Computed values

compound	space group	case	theory	remark	result
LiYAg2P2 (lithium yttrium silver phosphide)	P-3m1	-	MACE-MPA-0 (machine-learned potential)	-	mean atomic volume 17.7 Å³ per atom
Sc3Ir2In	P4/mmm	-	DFT-HSE06	-	theoretical band gap 0.00 eV
TaNbN2 (tantalum niobium nitride)	P-6	-	DFT-PBEsol	-	c33 685.2 GPa; c44 194.8 GPa; Poisson's ratio (Hill) 0.256; polycrystalline longitudinal elastic wave velocity v_l 7.140 km/s; transverse elastic wave velocity in the polycrystal 4.089 km/s; θ_D from elastic constants 604.1 K
Ir-Rh compound IrRh7	Fm-3m	-	DFT-PBEsol	without LO-TO splitting	top zone-centre optical mode 246 1/cm
Lu2TiO5 (lutetium titanium oxide)	C2/c	-	DD-RSH-CAM	-	theoretical band gap 6.22 eV
ZrIrAuZn	I-4m2	-	vdW-DF-cx	-	DOS within ~0.2 eV of E_F 0.361 states/eV per atom; avg. Fermi velocity v_F 2.766 10⁵ m/s
β-hafnium nitride chloride	-	-	PET-MAD-S 1.6 (machine-learned potential)	-	mean atomic volume 17.9 Å³ per atom
CaSe3 (calcium selenide)	Cmcm	-	DFT-r2SCAN	-	mean atomic volume 27.2 Å³ per atom
3R-zinc indium sulfide	-	+1.5% (0001) biaxial strain, out-of-plane dimension fixed	rVV10	without LO-TO splitting	top zone-centre optical mode 333 1/cm
CsAcSe2	R-3m	-	DFT-PBEsol	-	orientationally averaged electronic relative permittivity ε_r,∞ 5.098; mean long-wavelength refractive index 2.258; birefringence (n_e − n_o) -0.207
titanite-type CaGe2O5	C2/c	-	DFT-PBEsol	-	E_f -2.17 eV atom⁻¹
Mo-Ir-Ni compound Mo2IrNi	Pmm2	-	DFT-HSE06	-	B_0 308 GPa
Zr-Ta-Cu-Au compound Zr4Ta4CuAu3	I4mm	-	SOGGA	-	mean atomic volume 18.2 Å³ per atom
CrHfSi2C4	P3m1	-	PBEsol+DMFT	-	largest long-lived d-shell local moment in the paramagnetic state 1.410 μ_B; largest unscreened (instantaneous) d-shell local moment 2.252 μ_B
Cd4Mg2S3Se3	P3m1	(0001)-plane biaxial strain: +2%	DFT-PBEsol	without LO-TO splitting	top zone-centre optical mode 350 1/cm
As5P3	P3m1	uniaxial [11-20] strain of +1%	rVV10	-	DOS within ~0.2 eV of E_F 0.148 states/eV per atom; strain energy 0.796 meV atom⁻¹; σ (uniaxial, tension positive) 1.002 GPa
CsAgCdTe2 (cesium silver cadmium telluride)	I-4m2	-	mBEEF	-	CBM effective mass 0.23 m₀
HfW2N3	R32	-	DFT-PBEsol	-	bulk resistivity at room temperature 35.5 uOhm cm
BaV2As2O11	R-3m	-	MS0	-	E_f -2.07 eV atom⁻¹
Al2Ga4NSb5	P3m1	-	DFT-r2SCAN	without LO-TO splitting	top zone-centre optical mode 590 1/cm
Zr-Sn-Ga compound ZrSn2Ga	I4/mmm	-	PET-OMAD-S (machine-learned potential)	-	B_0 87 GPa
Sr-Mg-Sn compound SrMg2Sn2	I4/mmm	uniaxially strained by +2.4% along [110], zero transverse strain	DFT-r2SCAN	-	theoretical band gap 0.00 eV
In4PSb3	P-4m2	-	r2SCAN+D3(BJ)-ATM	-	mean atomic volume 32.2 Å³ per atom
RbScTe2 (rubidium scandium telluride)	R-3m	uniaxial [1-100] strain of -1%	DFT (LDA)	-	strain energy 0.489 meV atom⁻¹; σ (uniaxial, tension positive) -0.472 GPa